At the PBEsol level, a 2D sheet of As₂Se₃ shows an electron affinity (EA) of 3.82 eV.
According to PBEsol, a 2D sheet of GaS (-0.8% uniaxial strain along a shortest lattice vector) has an electron affinity (EA) of 3.64 eV.
According to HSE06@PBE, a sheet of PbO (+1.5% uniaxial strain in its plane, at right angles to a shortest lattice vector) has an electron affinity (EA) of 1.85 eV.
At the r²SCAN level, a sheet of SnO shows an electron affinity (EA) of 2.30 eV.